Simulation summary

- ZrTiN (space group C2/m), neutral N vacancy, 36-atom cell, from the pure elements: DFT-HSE06 (remark: doubtful: it includes the strain energy of another functional's geometry) defect formation energy 4.26 eV
- CoNi2AgAl4 (space group P4/mmm), neutral vacant nickel site, 32-atom simulation cell, with respect to the elemental phases: DFT-r2SCAN defect formation energy 1.34 eV
- ScIr2NiB (space group P4/mmm), neutral nickel antisite on the scandium site, 30-atom simulation cell, with respect to the elemental phases: PET-OMat-S (machine-learned potential) defect formation energy 4.21 eV
- MgCd3S2Se2 (space group Amm2), neutral S vacancy (next to 4 Cd), 32-atom cell, from the pure elements: DFT-r2SCAN defect formation energy 2.96 eV
- CaY2HfAs4 (space group P2/m), neutral vacant arsenic site (next to 2 Ca, 1 Hf and 3 Y), 32-atom simulation cell, with respect to the elemental phases: DFT-HSE06 (remark: doubtful: it includes the strain energy of another functional's geometry) defect formation energy 2.89 eV
- Zr5Ru6Al (space group Immm), neutral vacant zirconium site (site 1 of 3), 24-atom simulation cell, with respect to the elemental phases: DFT-PBEsol defect formation energy 4.84 eV
- CsLiMgS2 (space group I-4m2), neutral vacant cesium site, 25-atom simulation cell, with respect to the elemental phases: PET-OMat-S (machine-learned potential) defect formation energy 2.98 eV
- Zr6B2CS3 (space group P-1), neutral hydrogen interstitial defect, 36-atom simulation cell, with respect to the elemental phases: DFT-PBEsol defect formation energy 0.09 eV
- MgPtAl (space group Pnma), neutral Mg vacancy, 24-atom cell, from the pure elements: PET-MAD-S 1.6 (machine-learned potential) defect formation energy 2.30 eV
- Y3AuZn2 (space group P4/mmm), neutral vacant gold site, 24-atom simulation cell, with respect to the elemental phases: DFT-PBEsol defect formation energy 2.27 eV
- AgFeI4 (space group I-4), neutral Ag vacancy, 30-atom cell, from the pure elements: DFT-r2SCAN (remark: not the ground state) defect formation energy 1.13 eV
- YHfCoAs2 (space group P63mc), neutral arsenic antisite on the hafnium site, 30-atom simulation cell, with respect to the elemental phases: SCAN (remark: doubtful: it includes the strain energy of another functional's geometry) defect formation energy 2.97 eV
- UFe8Al4 (space group C2/m), neutral uranium antisite on the iron site (site 1 of 2), 26-atom simulation cell, with respect to the elemental phases: PET-OMat-S (machine-learned potential) defect formation energy 1.07 eV
- Cd4HgZnTe6 (space group Cm), neutral vacant cadmium site (site 4 of 4), 36-atom simulation cell, with respect to the elemental phases: PET-OMAD-S (machine-learned potential) defect formation energy 1.98 eV
- In7GaTe8 (space group C2), neutral Ga interstitial, 32-atom cell, from the pure elements: DFT-HSE06 (remark: doubtful: it includes the strain energy of another functional's geometry) defect formation energy 2.07 eV
- CdZn5SSe5 (space group Cm), neutral Zn vacancy (site 4 of 5), 36-atom cell, from the pure elements: DFT-HSE06 defect formation energy 4.64 eV
- Ti8Al4C3N (space group P2/m), neutral nitrogen self-interstitial, 32-atom simulation cell, with respect to the elemental phases: PET-OMat-S (machine-learned potential) defect formation energy -1.10 eV
- FeZrAs2 (space group P4/nmm), neutral zirconium antisite on the iron site, 32-atom simulation cell, with respect to the elemental phases: PET-OMat-S (machine-learned potential) defect formation energy 1.16 eV
- Mo2CrPtN (space group P4/mmm), neutral vacant chromium site, 30-atom simulation cell, with respect to the elemental phases: DFT-r2SCAN (remark: doubtful) defect formation energy 1.18 eV
- Zn2SnSe4 (space group P-42m), neutral vacant zinc site, 28-atom simulation cell, with respect to the elemental phases: MACE-MPA-0 (machine-learned potential) defect formation energy 2.63 eV
- Pt2NiZn (space group P4/mmm), neutral vacant zinc site, 32-atom simulation cell, with respect to the elemental phases: PET-OMat-S (machine-learned potential) defect formation energy 2.06 eV
- Ti5Mo5Ge3Si3 (space group Cm), neutral titanium antisite on the molybdenum site (4-fold site), 32-atom simulation cell, with respect to the elemental phases: SevenNet-l3i5 (machine-learned potential) defect formation energy -0.63 eV
- ZnN2O6 (space group Pa-3), neutral O vacancy, 36-atom cell, from the pure elements: DFT-PBEsol defect formation energy 1.45 eV
- Ti5Ir6Zn (space group C2/m), neutral zinc antisite on the titanium site (site 3 of 3), 24-atom simulation cell, with respect to the elemental phases: optPBE-vdW (remark: doubtful: it includes the strain energy of another functional's geometry) defect formation energy 0.36 eV
- AgZn4 (space group C2/m), neutral zinc antisite on the silver site, Zn-rich limit, 30-atom supercell: PET-OMat-S (machine-learned potential) defect formation energy 0.14 eV
- BaCaBiBr (space group R-3m), neutral vacant bromine site, 32-atom simulation cell, with respect to the elemental phases: DFT-r2SCAN defect formation energy 4.41 eV
- Ni5GeAs (space group P4/mmm), neutral vacant germanium site, 28-atom simulation cell, with respect to the elemental phases: DFT-r2SCAN defect formation energy 2.66 eV
- RhCu (space group P4/nmm), neutral copper antisite on the rhodium site, Rh-rich limit, 32-atom supercell: DFT-r2SCAN defect formation energy 0.05 eV
- Hf2ZrTiSe8 (space group P3m1), neutral vacant selenium site (site 8 of 8), 36-atom simulation cell, with respect to the elemental phases: rVV10 defect formation energy 2.99 eV
- Zr2Cu2GeSiSb2 (space group P-4m2), neutral copper antisite on the silicon site, 32-atom simulation cell, with respect to the elemental phases: DFT-HSE06 (remark: doubtful: it includes the strain energy of another functional's geometry) defect formation energy 0.98 eV
- Mg3CdZn3O7 (space group Cm), neutral Zn vacancy (site 2 of 3), 28-atom cell, from the pure elements: DFT-HSE06 (remark: doubtful: it includes the strain energy of another functional's geometry) defect formation energy 6.68 eV
- MoPt2Si3 (space group Pmc21), neutral platinum antisite on the silicon site (next to 4 Mo and 2 Pt), 24-atom simulation cell, with respect to the elemental phases: PET-OMAD-S (machine-learned potential) defect formation energy 2.56 eV